ruthenium (10-15) grain boundary co-doped with oxygen (interstitial site 3), carbon (loose substitutional site) and sulfur (tight substitutional site) by LDA (CP2K, on a learned potential's structure) -> RA product 0.8887 fΩ m²
Ru(10-11) GB with S_i at site 1 and S_Ru at the small-volume site by LDA (CP2K, unrelaxed, minimal basis) -> RA product 0.5923 fΩ m²
a Σ5(210) grain boundary in Ir by LDA (SIESTA, unrelaxed, minimal basis) -> RA product 0.2543 fΩ m²
a (10-11) grain boundary in Ru with O for its tight atom by r2SCAN (our DFT code, on a learned potential's structure) -> RA product 0.53 fΩ m²